At the r²SCAN level, La2Mg3Ni2Ga (Cm) shows a G-modulus of 29.4 GPa, an E of 75.9 GPa, a Poisson coefficient of 0.29, a mass density of 5.28 g/cm^3, a bulk modulus of elasticity of 59.5 GPa and a universal elastic anisotropy (AU) of 1.1. According to r2SCAN+U shifted to the HSE06 gap, CoSb2O4 (P4_2/m) has a n∞ of 2.13, an optical dielectric constant of 4.53, a refractive index at a wavelength of 589 nm of 2.22, a birefringence Δn at long wavelengths of 0.045, a refractive-index anisotropy at 589 nm of 0.055 and a reciprocal dispersive power of 17. According to r²SCAN, Sc6FeCo (I4/mmm) has an average on-site plus induced spin moment μs per Fe of 1.17 μ_B and an average on-site plus induced spin moment μs per Co of 1.96 μ_B. According to HSE, Ce4AmO9 (Imm2) has a calculated Eg^dir of 0.38 eV. At the r2SCAN+U level, SrCu3Zr4O12 (Im-3) shows a maximum spin moment within an atomic sphere of 0.69 μ_B. At the r²SCAN level, MgZr (P-3m1) shows an average volume per atom of 23 A^3/atom. According to r²SCAN, RhIrSn4 (P4/mmm) has a bulk elastic modulus of 122 GPa. According to r²SCAN, MgNi2Sn4 (R-3m) has a dip position in the reflection spectrum of 670 nm and a R_min at the reflectivity dip of 50 %. According to r²SCAN, YIr2CuB (P4/mmm) has a Vzz(Y) of -8.33 ×10²¹ V/m², a ηQ(Y) of 0.00, a Vzz(Cu) of -2.74 ×10²¹ V/m², a ηQ(Cu) of 0.00, a magnitude of e²qQ/h at the Cu site of 14.6 MHz and a Cu NQR frequency ν_NQR (highest line) of 7.28 MHz. According to r²SCAN, Y2Sn3 (P-1) has an E_form of -0.7 eV/atom. According to r2SCAN+U, Mn2Ga4O9 (C2/c) has a hole effective mass along [010] of 4.3 m_0, a mh at 18° to [100] of 8.3 m_0 and an effective mass of holes at 18° to the ab-plane normal of 28 m_0. According to r2SCAN+rVV10, C12H12HoNaO12 (C222_1) has a CB effective mass mn* within the layers of 2.4 m_0, an n-type DOS effective mass of 3.1 m_0, an effective DOS Nc (T = 300 K) of 1.4e+20 cm⁻³, a gap to the next-higher conduction band of 0.51 eV, an effective mass of a hole (m*h) of 3.0 m_0 and a hole effective mass parallel to the layers of 2.0 m_0.